DFT results

Task: estimate the scalar-relativistic Hartree-Fock result for an isolated system of one neutral palladium atom and one neutral tungsten atom (spin-polarized (unrestricted), lowest state found) (remark: unlike r2SCAN's).
Answer: number of excess majority-spin electrons at a distance of 0.8 Å 6, number of excess majority-spin electrons at a distance of 0.9 Å 6, number of excess majority-spin electrons at a distance of 1 Å 6, number of excess majority-spin electrons at a distance of 1.1 Å 6, number of excess majority-spin electrons at a distance of 1.2 Å 6 and number of excess majority-spin electrons at a distance of 1.3 Å 6

Q: What does scalar-relativistic PBE0 give for an isolated system of one neutral oxygen atom and one neutral lead atom (spin-polarized (unrestricted), lowest state found) (remark: unlike r2SCAN's)?
A: The number of excess majority-spin electrons at a distance of 1.1 Å is 0.00.

Q: What does scalar-relativistic r²SCAN give for an isolated system of one neutral lithium atom and one neutral aluminum atom (spin-polarized (unrestricted), lowest state found)?
A: The number of excess majority-spin electrons at a distance of 1.2 Å is 2, the number of excess majority-spin electrons at a distance of 1.3 Å is 2, the number of excess majority-spin electrons at a distance of 1.4 Å is 2, the number of excess majority-spin electrons at a distance of 1.5 Å is 2, the number of excess majority-spin electrons at a distance of 1.6 Å is 2 and the number of excess majority-spin electrons at a distance of 1.8 Å is 2.

Q: What does scalar-relativistic PBE0 give for an isolated system of one neutral barium atom and one neutral lanthanum atom (spin-polarized (unrestricted), lowest state found) (remark: unlike r2SCAN's)?
A: The number of excess majority-spin electrons at a distance of 0.7 Å is 3, the number of excess majority-spin electrons at a distance of 2.4 Å is 1, the number of excess majority-spin electrons at a distance of 2.6 Å is 1 and the number of excess majority-spin electrons at a distance of 2.8 Å is 3.

Q: What does scalar-relativistic CCSD(T) give for an isolated system of one neutral helium atom and one neutral zinc atom (spin-polarized (unrestricted), lowest state found) (remark: unlike r2SCAN's)?
A: The number of excess majority-spin electrons at a distance of 0.4 Å is 0.00, the number of excess majority-spin electrons at a distance of 0.45 Å is 0.00 and the number of excess majority-spin electrons at a distance of 0.5 Å is 0.00.

Task: estimate the scalar-relativistic r²SCAN result for an isolated system of one neutral niobium atom and one neutral tungsten atom (spin-polarized (unrestricted), lowest state found).
Answer: number of excess majority-spin electrons at a distance of 0.35 Å 1, number of excess majority-spin electrons at a distance of 0.4 Å 3, number of excess majority-spin electrons at a distance of 0.45 Å 1, number of excess majority-spin electrons at a distance of 0.5 Å 1, number of excess majority-spin electrons at a distance of 0.6 Å 1 and number of excess majority-spin electrons at a distance of 0.7 Å 1

Q: What does scalar-relativistic Hartree-Fock give for an isolated pair of neutral Be and P atoms (lowest electronic state found, spin-unrestricted) (remark: unlike r2SCAN's)?
A: The number of excess majority-spin electrons at a distance of 1.6 Å is 3 and the number of excess majority-spin electrons at a distance of 1.8 Å is 3.

Q: What does scalar-relativistic PBE0 give for an isolated system of one neutral lithium atom and one neutral zirconium atom (spin-polarized (unrestricted), lowest state found) (remark: unlike r2SCAN's)?
A: The number of excess majority-spin electrons at a distance of 0.35 Å is 1, the number of excess majority-spin electrons at a distance of 1.6 Å is 1, the number of excess majority-spin electrons at a distance of 1.8 Å is 3 and the number of excess majority-spin electrons at a distance of 2 Å is 3.

Task: estimate the scalar-relativistic MP2 result for an isolated pair of neutral Ti and Xe atoms (lowest electronic state found, spin-unrestricted) (remark: less sure, as one determinant describes the pair poorly; unlike r2SCAN's).
Answer: number of excess majority-spin electrons at a distance of 2 Å 2

Q: What does scalar-relativistic r²SCAN give for an isolated pair of neutral Ne and Ge atoms (lowest electronic state found, spin-unrestricted)?
A: The number of excess majority-spin electrons at a distance of 1 Å is 2, the number of excess majority-spin electrons at a distance of 1.1 Å is 2, the number of excess majority-spin electrons at a distance of 1.2 Å is 2, the number of excess majority-spin electrons at a distance of 1.3 Å is 2, the number of excess majority-spin electrons at a distance of 1.4 Å is 2 and the number of excess majority-spin electrons at a distance of 1.5 Å is 2.

Task: estimate the scalar-relativistic ωB97M-V result for a neutral W atom interacting with a second neutral W atom in vacuum (spin-polarized (unrestricted), lowest state found) (remark: unlike r2SCAN's).
Answer: number of excess majority-spin electrons at a distance of 0.6 Å 0.00 and number of excess majority-spin electrons at a distance of 0.7 Å 0.00

Q: What does scalar-relativistic PBE0 give for an isolated system of one neutral xenon atom and one neutral lutetium atom (spin-polarized (unrestricted), lowest state found) (remark: unlike r2SCAN's)?
A: The number of excess majority-spin electrons at a distance of 0.4 Å is 3.

Q: What does scalar-relativistic r²SCAN give for an isolated system of one neutral rubidium atom and one neutral tungsten atom (spin-polarized (unrestricted), lowest state found)?
A: The number of excess majority-spin electrons at a distance of 0.35 Å is 3, the number of excess majority-spin electrons at a distance of 0.4 Å is 1, the number of excess majority-spin electrons at a distance of 0.45 Å is 1, the number of excess majority-spin electrons at a distance of 0.5 Å is 1, the number of excess majority-spin electrons at a distance of 0.6 Å is 1 and the number of excess majority-spin electrons at a distance of 0.7 Å is 1.

Task: estimate the scalar-relativistic r²SCAN result for an isolated pair of neutral Nb and Pd atoms (lowest electronic state found, spin-unrestricted).
Answer: number of excess majority-spin electrons at a distance of 0.8 Å 3, number of excess majority-spin electrons at a distance of 0.9 Å 3, number of excess majority-spin electrons at a distance of 1 Å 3, number of excess majority-spin electrons at a distance of 1.1 Å 3, number of excess majority-spin electrons at a distance of 1.2 Å 3 and number of excess majority-spin electrons at a distance of 1.3 Å 3

Task: estimate the scalar-relativistic r²SCAN result for an isolated pair of neutral S and Fe atoms (lowest electronic state found, spin-unrestricted).
Answer: number of excess majority-spin electrons at a distance of 0.5 Å 0.00, number of excess majority-spin electrons at a distance of 0.6 Å 0.00, number of excess majority-spin electrons at a distance of 0.7 Å 2, number of excess majority-spin electrons at a distance of 0.8 Å 2, number of excess majority-spin electrons at a distance of 0.9 Å 2 and number of excess majority-spin electrons at a distance of 1 Å 2

Task: estimate the scalar-relativistic r²SCAN result for an isolated system of one neutral iron atom and one neutral niobium atom (spin-polarized (unrestricted), lowest state found).
Answer: number of excess majority-spin electrons at a distance of 1.6 Å 1

Task: estimate the scalar-relativistic r²SCAN result for an isolated system of one neutral rhodium atom and one neutral silver atom (spin-polarized (unrestricted), lowest state found).
Answer: number of excess majority-spin electrons at a distance of 0.9 Å 2, number of excess majority-spin electrons at a distance of 1 Å 2, number of excess majority-spin electrons at a distance of 1.1 Å 4, number of excess majority-spin electrons at a distance of 1.3 Å 2, number of excess majority-spin electrons at a distance of 1.4 Å 0.00 and number of excess majority-spin electrons at a distance of 1.5 Å 0.00

Task: estimate the scalar-relativistic LDA result for an isolated system of one neutral phosphorus atom and one neutral indium atom (spin-polarized (unrestricted), lowest state found) (remark: unlike r2SCAN's).
Answer: number of excess majority-spin electrons at a distance of 2 Å 0.00

Task: estimate the scalar-relativistic Hartree-Fock result for an isolated system of one neutral bromine atom and one neutral strontium atom (spin-polarized (unrestricted), lowest state found) (remark: unlike r2SCAN's).
Answer: number of excess majority-spin electrons at a distance of 0.35 Å 3 and number of excess majority-spin electrons at a distance of 0.9 Å 3

Q: What does scalar-relativistic MP2 give for an isolated system of one neutral magnesium atom and one neutral ruthenium atom (spin-polarized (unrestricted), lowest state found) (remark: less sure, as one determinant describes the pair poorly; unlike r2SCAN's)?
A: The number of excess majority-spin electrons at a distance of 0.6 Å is 2.

Task: estimate the scalar-relativistic ωB97M-V result for an isolated system of one neutral chromium atom and one neutral gallium atom (spin-polarized (unrestricted), lowest state found) (remark: unlike r2SCAN's).
Answer: number of excess majority-spin electrons at a distance of 1.6 Å 3

Task: estimate the scalar-relativistic MP2 result for an isolated pair of neutral Fe and Co atoms (lowest electronic state found, spin-unrestricted) (remark: unlike r2SCAN's).
Answer: number of excess majority-spin electrons at a distance of 0.5 Å 5, number of excess majority-spin electrons at a distance of 1.3 Å 1, number of excess majority-spin electrons at a distance of 1.4 Å 1 and number of excess majority-spin electrons at a distance of 2 Å 5

Task: estimate the scalar-relativistic ωB97M-V result for an isolated pair of neutral S and Lu atoms (lowest electronic state found, spin-unrestricted) (remark: unlike r2SCAN's).
Answer: number of excess majority-spin electrons at a distance of 1.1 Å 1

Task: estimate the scalar-relativistic MP2 result for an isolated system of one neutral chromium atom and one neutral indium atom (spin-polarized (unrestricted), lowest state found) (remark: unlike r2SCAN's).
Answer: number of excess majority-spin electrons at a distance of 0.3 Å 1, number of excess majority-spin electrons at a distance of 1.4 Å 7, number of excess majority-spin electrons at a distance of 1.6 Å 7, number of excess majority-spin electrons at a distance of 1.8 Å 7 and number of excess majority-spin electrons at a distance of 2 Å 7